Calculated properties

We ran r²SCAN on CaPtP₂O₈ in P3̄ and found that its K/G is 1.97, its P-wave velocity V_P is 4.92 km/s, its S-wave velocity V_S is 2.71 km/s, its average acoustic velocity is 3.02 km/s, its Debye temp. is 398 K and its κ_L,min is 1.1 W/(m·K). When V3Fe4 in R-3 is calculated with r²SCAN (remark: metallic, and in good metals electrons carry most of the heat), the K/G is 1.31, the P-wave velocity V_P is 6.03 km/s, the S-wave velocity V_S is 3.71 km/s, the average acoustic velocity is 4.09 km/s, the Debye temp. is 525 K and the κ_L,min is 1.4 W/(m·K).